1. 3C-SiC (F-43m) with N on 0.926% of the C sites (4.5×10²⁰ cm⁻³), periodic array of neutral dopants, at the undoped r2SCAN lattice, no spin-orbit coupling: LAK on r²SCAN geometries (remark: not checked against measurements) energy shift on doping of the lowest component of the split conduction band minimum -0.081 eV, spectral weight of the lowest sublevel of the split CBM 33 %, energy shift on doping of the second-lowest component of the split conduction band minimum -0.016 eV, spectral weight carried by the second-lowest level arising from the conduction-band-edge splitting 67 %
2. C-doped Ge (Fd-3m, 6.8×10²⁰ cm⁻³, 1.56 at.% substitutional C), periodic array of neutral dopants, at the undoped r2SCAN lattice, no spin-orbit coupling, conduction band edge taken at L: LAK on r²SCAN geometries (remark: not checked against measurements) energy shift on doping of the lowest component of the split conduction band minimum -0.566 eV, spectral weight of the lowest sublevel of the split CBM 12 %, energy shift on doping of the second-lowest component of the split conduction band minimum -0.037 eV, spectral weight carried by the second-lowest level arising from the conduction-band-edge splitting 70 %, shift of the third-lowest component of the split CBM relative to the undoped CBM 0.063 eV, spectral weight of the third-lowest level into which the conduction band edge splits 11 %
3. P63mc 4H-SiC with 2.78% Ga occupancy of the Si sublattice (1.3×10²¹ cm⁻³), periodic array of neutral dopants, site beside 4 C (hexagonal), at the undoped r2SCAN lattice, site symmetry 3m, no spin-orbit coupling: r²SCAN (remark: not checked against measurements; another form is close in energy, and other methods may prefer it) energy shift on doping of the lowest component of the split conduction band minimum 0.065 eV, spectral weight of the lowest sublevel of the split CBM 84 %, energy shift on doping of the second-lowest component of the split conduction band minimum 0.274 eV, spectral weight carried by the second-lowest level arising from the conduction-band-edge splitting 15 %
4. ZnO (P63mc) with Sb on 2.78% of the Zn sites (1.2×10²¹ cm⁻³), periodic array of neutral dopants, at the undoped r2SCAN lattice, site symmetry 3m, no spin-orbit coupling: HSE06 on r²SCAN geometries (remark: not checked against measurements; another form is close in energy, and other methods may prefer it) energy shift on doping of the lowest component of the split conduction band minimum -1.967 eV, spectral weight of the lowest sublevel of the split CBM 23 %, energy shift on doping of the second-lowest component of the split conduction band minimum 0.289 eV, spectral weight carried by the second-lowest level arising from the conduction-band-edge splitting 74 %
5. β-Ga2O3 (C2/m) with Nb on 8.33% of the Ga sites (3.2×10²¹ cm⁻³), periodic array of neutral dopants, site beside 6 O, at the undoped r2SCAN lattice, site symmetry m, no spin-orbit coupling: r²SCAN (remark: not checked against measurements; dopant states pin the Fermi level, so the carrier count is an estimate) shift of the lowest majority-spin component of the split CBM relative to the undoped CBM 0.066 eV, majority-spin spectral weight of the lowest CBM sublevel 54 %, majority-spin energy shift due to doping of the second-lowest-lying level of the split conduction band bottom 0.358 eV, spectral weight of the second-lowest level into which the conduction band edge splits (majority spin) 38 %
6. O-doped GaAs (F-43m, 8.1×10²⁰ cm⁻³, 3.7% of As sites substituted), periodic array of neutral dopants, at the undoped r2SCAN lattice, no spin-orbit coupling: HSE06 on r²SCAN geometries (remark: not checked against measurements; its carriers are neither clearly free nor bound; the conduction band edge is ill-defined) energy shift on doping of the lowest component of the split conduction band minimum -1.478 eV, spectral weight of the lowest sublevel of the split CBM 28 %, energy shift on doping of the second-lowest component of the split conduction band minimum 0.244 eV, spectral weight carried by the second-lowest level arising from the conduction-band-edge splitting 65 %
7. Ge (Fd-3m) with Al on 0.781% of the Ge sites (3.4×10²⁰ cm⁻³), periodic array of neutral dopants, at the undoped r2SCAN lattice, no spin-orbit coupling, conduction band edge taken at L: LAK on r²SCAN geometries (remark: not checked against measurements) energy shift on doping of the lowest component of the split conduction band minimum 0.020 eV, spectral weight of the lowest sublevel of the split CBM 87 %, energy shift on doping of the second-lowest component of the split conduction band minimum 0.107 eV, spectral weight carried by the second-lowest level arising from the conduction-band-edge splitting 11 %
8. C-doped GaAs (F-43m, 8.1×10²⁰ cm⁻³, 3.7% of As sites substituted), periodic array of neutral dopants, at the undoped r2SCAN lattice, no spin-orbit coupling: TASK on r²SCAN geometries (remark: not checked against measurements) energy shift on doping of the lowest component of the split conduction band minimum -0.269 eV, spectral weight of the lowest sublevel of the split CBM 70 %, energy shift on doping of the second-lowest component of the split conduction band minimum 0.352 eV, spectral weight carried by the second-lowest level arising from the conduction-band-edge splitting 27 %
9. 4H-SiC (P63mc) with Al on 6.25% of the Si sites (3.0×10²¹ cm⁻³), periodic array of neutral dopants, site beside 4 C (hexagonal), at the undoped r2SCAN lattice, site symmetry 3m, no spin-orbit coupling: LAK on r²SCAN geometries (remark: not checked against measurements; another form is close in energy, and other methods may prefer it) energy shift on doping of the lowest component of the split conduction band minimum 0.081 eV, spectral weight of the lowest sublevel of the split CBM 79 %, energy shift on doping of the second-lowest component of the split conduction band minimum 0.312 eV, spectral weight carried by the second-lowest level arising from the conduction-band-edge splitting 15 %
10. Ga-doped Ge (Fd-3m, 3.4×10²⁰ cm⁻³, 0.781 at.% substitutional Ga), periodic array of neutral dopants, at the undoped r2SCAN lattice, no spin-orbit coupling, conduction band edge taken at L: r²SCAN (remark: not checked against measurements) energy shift on doping of the lowest component of the split conduction band minimum 0.019 eV, spectral weight of the lowest sublevel of the split CBM 75 %, energy shift on doping of the second-lowest component of the split conduction band minimum 0.066 eV, spectral weight carried by the second-lowest level arising from the conduction-band-edge splitting 21 %
11. InGaZnO4 (R3m) with W on 11.1% of the In sites (1.4×10²¹ cm⁻³), crystal with Ga and Zn in separate layers, periodic array of neutral dopants, at the undoped r2SCAN lattice, site symmetry m, no spin-orbit coupling: LAK on r²SCAN geometries (remark: not checked against measurements; dopant states pin the Fermi level, so the carrier count is an estimate) shift of the lowest majority-spin component of the split CBM relative to the undoped CBM -0.003 eV, majority-spin spectral weight of the lowest CBM sublevel 89 %, majority-spin energy shift due to doping of the second-lowest-lying level of the split conduction band bottom 0.516 eV, spectral weight of the second-lowest level into which the conduction band edge splits (majority spin) 10 %
12. InP (F-43m) with Si on 1.56% of the In sites (3.1×10²⁰ cm⁻³), periodic array of neutral dopants, at the undoped r2SCAN+rVV10 lattice, no spin-orbit coupling: TASK on r²SCAN geometries (remark: not checked against measurements) energy shift on doping of the lowest component of the split conduction band minimum -0.097 eV, spectral weight of the lowest sublevel of the split CBM 90 %, energy shift on doping of the second-lowest component of the split conduction band minimum 0.383 eV, spectral weight carried by the second-lowest level arising from the conduction-band-edge splitting 8 %
13. SnO2 (tetragonal, P42/mnm) with 4.17% W occupancy of the Sn site (1.1×10²¹ cm⁻³), periodic array of neutral dopants, at the undoped r2SCAN lattice, no spin-orbit coupling: r²SCAN (remark: not checked against measurements; dopant states pin the Fermi level, so the carrier count is an estimate) shift of the lowest majority-spin component of the split CBM relative to the undoped CBM -0.173 eV, majority-spin spectral weight of the lowest CBM sublevel 15 %, majority-spin energy shift due to doping of the second-lowest-lying level of the split conduction band bottom 0.108 eV, spectral weight of the second-lowest level into which the conduction band edge splits (majority spin) 81 %
14. rhombohedral InGaZnO4 (R3m) with Sn substituting for 25% of the Zn (3.1×10²¹ dopants per cm³), crystal with Ga and Zn in separate layers, periodic array of neutral dopants, at the undoped r2SCAN lattice, no spin-orbit coupling: r²SCAN (remark: not checked against measurements; the conduction band edge is ill-defined) energy shift on doping of the lowest component of the split conduction band minimum -0.715 eV, spectral weight of the lowest sublevel of the split CBM 82 %, energy shift on doping of the second-lowest component of the split conduction band minimum 1.728 eV, spectral weight carried by the second-lowest level arising from the conduction-band-edge splitting 17 %
15. O-doped InAs (F-43m, 5.6×10²⁰ cm⁻³, 3.12% of As sites substituted), periodic array of neutral dopants, at the undoped r2SCAN+rVV10 lattice, no spin-orbit coupling: r²SCAN (remark: not checked against measurements; its carriers are neither clearly free nor bound; the conduction band edge is ill-defined) energy shift on doping of the lowest component of the split conduction band minimum -0.512 eV, spectral weight of the lowest sublevel of the split CBM 69 %, energy shift on doping of the second-lowest component of the split conduction band minimum 0.731 eV, spectral weight carried by the second-lowest level arising from the conduction-band-edge splitting 24 %
16. rhombohedral InGaZnO4 (R3m) with W substituting for 25% of the In (3.1×10²¹ dopants per cm³), crystal with Ga and Zn in separate layers, periodic array of neutral dopants, at the undoped r2SCAN lattice, no spin-orbit coupling: r²SCAN (remark: not checked against measurements; dopant states pin the Fermi level, so the carrier count is an estimate) shift of the lowest majority-spin component of the split CBM relative to the undoped CBM 0.017 eV, majority-spin spectral weight of the lowest CBM sublevel 82 %, majority-spin energy shift due to doping of the second-lowest-lying level of the split conduction band bottom 0.629 eV, spectral weight of the second-lowest level into which the conduction band edge splits (majority spin) 15 %
17. 3C-SiC (F-43m) with Sb on 1.56% of the C sites (7.6×10²⁰ cm⁻³), periodic array of neutral dopants, at the undoped r2SCAN lattice, no spin-orbit coupling: LAK on r²SCAN geometries (remark: not checked against measurements) energy shift on doping of the lowest component of the split conduction band minimum -0.371 eV, spectral weight of the lowest sublevel of the split CBM 31 %, energy shift on doping of the second-lowest component of the split conduction band minimum 0.016 eV, spectral weight carried by the second-lowest level arising from the conduction-band-edge splitting 66 %
18. Sb-substituted β-Ga2O3 (C2/m, Sb on Ga sites, Sb/(Sb+Ga) = 8.33 at.%, 3.2×10²¹ cm⁻³), periodic array of neutral dopants, site beside 6 O, at the undoped r2SCAN lattice, site symmetry m, no spin-orbit coupling: TASK on r²SCAN geometries (remark: not checked against measurements; the conduction band edge is ill-defined) energy shift on doping of the lowest component of the split conduction band minimum -2.042 eV, spectral weight of the lowest sublevel of the split CBM 43 %, energy shift on doping of the second-lowest component of the split conduction band minimum 0.826 eV, spectral weight carried by the second-lowest level arising from the conduction-band-edge splitting 54 %
19. Si3Ge:Te (P-4m2, 12.5% of Ge sites, [Te] = 1.5×10²¹ cm⁻³), ordered alloy, periodic array of neutral dopants, at the undoped r2SCAN lattice, no spin-orbit coupling: LAK on r²SCAN geometries (remark: not checked against measurements) energy shift on doping of the lowest component of the split conduction band minimum -0.575 eV, spectral weight of the lowest sublevel of the split CBM 76 %, energy shift on doping of the second-lowest component of the split conduction band minimum 0.225 eV, spectral weight carried by the second-lowest level arising from the conduction-band-edge splitting 19 %
20. Sb-substituted R3m InGaZnO4 (Ga-site fraction 6.25%, dopant density 7.7×10²⁰ cm⁻³), crystal with Ga and Zn in separate layers, periodic array of neutral dopants, at the undoped r2SCAN lattice, no spin-orbit coupling: TASK on r²SCAN geometries (remark: not checked against measurements; the conduction band edge is ill-defined) energy shift on doping of the lowest component of the split conduction band minimum -0.953 eV, spectral weight of the lowest sublevel of the split CBM 43 %, energy shift on doping of the second-lowest component of the split conduction band minimum 0.471 eV, spectral weight carried by the second-lowest level arising from the conduction-band-edge splitting 56 %
21. P63mc 4H-SiC with 2.08% As occupancy of the C sublattice (1.0×10²¹ cm⁻³), periodic array of neutral dopants, site beside 4 Si (hexagonal), at the undoped r2SCAN lattice, site symmetry 3m, no spin-orbit coupling: r²SCAN (remark: not checked against measurements; another form is close in energy, and other methods may prefer it) energy shift on doping of the lowest component of the split conduction band minimum -0.323 eV, spectral weight of the lowest sublevel of the split CBM 26 %, energy shift on doping of the second-lowest component of the split conduction band minimum -0.007 eV, spectral weight carried by the second-lowest level arising from the conduction-band-edge splitting 72 %
22. Ta-substituted β-Ga2O3 (C2/m, Ta on Ga sites, Ta/(Ta+Ga) = 8.33 at.%, 3.2×10²¹ cm⁻³), periodic array of neutral dopants, site beside 6 O, at the undoped r2SCAN lattice, no spin-orbit coupling: TASK on r²SCAN geometries (remark: not checked against measurements; dopant states pin the Fermi level, so the carrier count is an estimate) shift of the lowest majority-spin component of the split CBM relative to the undoped CBM -0.127 eV, majority-spin spectral weight of the lowest CBM sublevel 60 %, majority-spin energy shift due to doping of the second-lowest-lying level of the split conduction band bottom 0.292 eV, spectral weight of the second-lowest level into which the conduction band edge splits (majority spin) 36 %
23. 3C polytype of SiC (F-43m) in which indium substitutes for 1.56% of the carbon atoms (7.6×10²⁰ dopants per cm³), periodic array of neutral dopants, at the undoped r2SCAN lattice, no spin-orbit coupling: TASK on r²SCAN geometries (remark: not checked against measurements) shift upon doping of the lowest component of the split minority-spin CBM -0.176 eV, spectral weight of the lowest level of the split conduction band edge (minority spin) 31 %, doping-induced shift of the second-lowest level of the split conduction band edge (minority spin) 0.090 eV, spectral weight of the second-lowest-energy component of the split conduction band minimum in the minority-spin channel 65 %
24. N-doped Si (Fd-3m, 3.9×10²⁰ cm⁻³, 0.781 at.% substitutional N), periodic array of neutral dopants, at the undoped r2SCAN lattice, site symmetry 3m, no spin-orbit coupling: LAK on r²SCAN geometries (remark: not checked against measurements; another form is close in energy, and other methods may prefer it) shift upon doping of the lowest component of the split minority-spin CBM -0.095 eV, spectral weight of the lowest level of the split conduction band edge (minority spin) 52 %, doping-induced shift of the second-lowest level of the split conduction band edge (minority spin) 0.103 eV, spectral weight of the second-lowest-energy component of the split conduction band minimum in the minority-spin channel 26 %, shift on doping of the third-lowest level into which the conduction band edge splits (minority spin) 0.220 eV, spectral weight of the third-lowest level into which the conduction band edge splits (minority spin) 19 %
25. InP:Ge (F-43m, [Ge] = 1.2×10²¹ cm⁻³, 6.25% of the In sublattice), periodic array of neutral dopants, at the undoped r2SCAN+rVV10 lattice, no spin-orbit coupling: TASK on r²SCAN geometries (remark: not checked against measurements; its carriers are neither clearly free nor bound; the conduction band edge is ill-defined) shift of the lowest majority-spin component of the split CBM relative to the undoped CBM -0.536 eV, majority-spin spectral weight of the lowest CBM sublevel 65 %, majority-spin energy shift due to doping of the second-lowest-lying level of the split conduction band bottom 0.556 eV, spectral weight of the second-lowest level into which the conduction band edge splits (majority spin) 33 %
26. P63mc 4H-SiC with 6.25% As occupancy of the C sublattice (3.0×10²¹ cm⁻³), periodic array of neutral dopants, site beside 4 Si (hexagonal), at the undoped r2SCAN lattice, site symmetry 3m, no spin-orbit coupling: r²SCAN (remark: not checked against measurements; another form is close in energy, and other methods may prefer it; its carriers are neither clearly free nor bound; the conduction band edge is ill-defined) energy shift on doping of the lowest component of the split conduction band minimum -1.530 eV, spectral weight of the lowest sublevel of the split CBM 14 %, energy shift on doping of the second-lowest component of the split conduction band minimum -0.219 eV, spectral weight carried by the second-lowest level arising from the conduction-band-edge splitting 14 %, shift of the third-lowest component of the split CBM relative to the undoped CBM 0.024 eV, spectral weight of the third-lowest level into which the conduction band edge splits 45 %
27. GaAs:N (F-43m, [N] = 1.4×10²¹ cm⁻³, 6.25% of the As sublattice), periodic array of neutral dopants, at the undoped r2SCAN lattice, no spin-orbit coupling: r²SCAN (remark: not checked against measurements) energy shift on doping of the lowest component of the split conduction band minimum -0.742 eV, spectral weight of the lowest sublevel of the split CBM 73 %, energy shift on doping of the second-lowest component of the split conduction band minimum 1.000 eV, spectral weight carried by the second-lowest level arising from the conduction-band-edge splitting 11 %, shift of the third-lowest component of the split CBM relative to the undoped CBM 1.532 eV, spectral weight of the third-lowest level into which the conduction band edge splits 12 %